Simulation summary

CsK3Li2Sb2 [Pm] / DFT-HSE06 / calculated band gap: 1.4 eV
ordered In0.5Al0.25Ga0.25P0.5As0.5 [P2] / DFT-HSE06 / calculated band gap: 1.6 eV
boron monophosphide [P42/mnm] / evGW0@PBEsol / calculated band gap: 1.1 eV [measured: BP (adamantine, F-43m): band gap = 2.0 eV (300 K)]
AcHO2 [P21/m], (010) surface, 12.2 Å film / HSEsol / calculated band gap: 3.8 eV
ScClI2 [C2/m] / HISS / calculated band gap: 3.6 eV
Ti3AlO [Cmcm] / DFT-HSE06 / calculated band gap: 0.0 eV
dihafnium silicide [I4/mcm], (100) surface plane, thickness t = 13.0 Å / HISS / calculated band gap: 0.0 eV
Pt4Au [I4/m] / optPBE-vdW / calculated band gap: 0.0 eV
HgMg2SeSTe [Cm] / DFT-HSE06 / calculated band gap: 1.1 eV
Hf2VC3 [P-3m1] / DFT-HSE06 / calculated band gap: 0.0 eV
Ag5F3Br2 [C2/m], (100) surface, 20.6 Å film / HSEsol+SOC / calculated band gap: 1.0 eV
cadmium(II) selenide [Pmmn], (100) surface plane, thickness t = 4.3 Å / HISS / calculated band gap: 3.1 eV [measured: bulk CdSe (hexagonal, P63mc): band gap = 1.74 eV]
GaAl7Sb8 [Pmm2] / DFT-HSE06 / calculated band gap: 1.5 eV
Nb3B4 [Immm], (100) surface plane, thickness t = 7.8 Å / DFT (LDA) / calculated band gap: 0.0 eV [measured: bulk Nb3B4 (Immm): band gap = 0 eV (metallic, no gap)]
MnBiO4 [I41/amd], (110) surface plane, thickness t = 7.7 Å / DFT-HSE06 / calculated band gap: 0.0 eV
TaNbWVS8 [Pmm2] / PBEsol+DMFT / calculated band gap: 0.0 eV
Sc2SiSe [R-3m], (11-20) surface, 7.6 Å film / DFT-HSE06 / calculated band gap: 0.0 eV
BaRh2Sb [R-3m], (11-20) surface plane, thickness t = 6.7 Å / DFT-HSE06 / calculated band gap: 0.0 eV
Ag3Cu, (0001) film, ~9 Å thick, outermost Ag replaced by Mg / DFT-PBEsol / calculated band gap: 0.0 eV
ordered In0.4Ga0.6As0.2Sb0.8 [Imm2], (100) surface plane, thickness t = 4.4 Å / HSE03 / calculated band gap: 1.2 eV
TiCrC [R3m], (11-20) surface, 7.4 Å film / DFT-HSE06 / calculated band gap: 0.0 eV
CaY2TiP4 [P2/m] / DFT-r2SCAN / calculated band gap: 0.0 eV
Sc4RhPd2Ga [R-3m] / DFT-HSE06 / calculated band gap: 0.0 eV
NaRuBi2O6 [P21/c], (001) surface, 12.0 Å film / HISS (remark: not the ground state) / calculated band gap: 2.1 eV
BaMgAgGa [R3m], (11-20) surface plane, thickness t = 4.7 Å / HSE03+SOC / calculated band gap: 0.0 eV
ordered In0.2Ga0.2Al0.6P [Imm2] / DFT-HSE06 / calculated band gap: 2.2 eV
Ba3In4Ge2 [C2/m], (010) surface plane, thickness t = 7.1 Å / HISS / calculated band gap: 0.0 eV
Rb2KCu3As2 [R-3m] / WC / calculated band gap: 1.3 eV
La2Ni3MnSi4 [P-4m2] / DFT-HSE06 / calculated band gap: 0.0 eV
SrTiF6 [R-3m] / DFT-HSE06 / calculated band gap: 6.7 eV
ordered Mg0.4Zn0.6S0.6Te0.4 [R3m] / DFT-HSE06 / calculated band gap: 1.6 eV
ordered Mg0.5Zn0.5GaAlO4 [Imm2] / DD-RSH-CAM / calculated band gap: 7.1 eV